First-principles data

## InNbTi₂ (110) [Fm3̄m], 6.9 Å film
LDA results
theoretical band gap: 0.0 eV

## WMo2S5Te [Cm], sheet, 1 layer
r²SCAN+D3(BJ) results
cleavage energy: 0.4 J/m²

## Au₄BiPd₄, (100)-oriented film, about 9 Å thick (on the ordered crystal's own axes)
PBEsol results
theoretical band gap: 0.0 eV

## Co₄Fe₅Pd [P4/m]
MACE-MPA-0 (machine-learned potential) results
bulk modulus: 197 GPa

## Cd₄MgS₈Zn₃ [Pm], neutral vacant Cd site (site 4 of 4), 32-atom cell
SOGGA results
remark: doubtful: the moment doesn't fit the electron count, so bands are partly filled on this k-mesh
theoretical widest gap near the Fermi level: 1.258 eV
theoretical gap between filled and empty levels: 0.000 eV

## ZrTiPd2Cu2In2 [P-4m2], Hf substituting for Zr, 1 in 4
r2SCAN results
substitution energy: 0.2 eV

## ordered SnS₁.₅Te₀.₅ [P1], neutral vacant Te site (site 2 of 2), 24-atom cell, from the pure elements
r²SCAN+D3(BJ) results
defect formation energy: 0.7 eV

## N₂S₃Cl₂ (thiodithiazyl dichloride) [P2₁], two-dimensional structure, 3 layers
HSE03 results
theoretical smallest direct gap: 2.350 eV

## Mg₂SiO₄ (magnesium orthosilicate) [Fddd], (001) slab, 13.5 Å film
HISS results
theoretical band gap: 6.1 eV
expt.: bulk Mg2SiO4 (forsterite, Pnma): band gap 7.8 eV

## AsGa₆N₃P₂ [Pm], neutral vacant P site (site 1 of 2), 24-atom cell, from the pure elements
r2SCAN results
defect formation energy: 2.7 eV

## AlMoNTi [P6₃mc], W substituting for Mo, 1 in 8
HSEsol results
density of states within about 0.4 eV of the Fermi level: 0.428 states/eV per atom

## CoAl3 [P63/mmc]
PET-OMat-S (machine-learned potential) results
lowest optical phonon at the zone centre (negative if imaginary): 115.3 cm⁻¹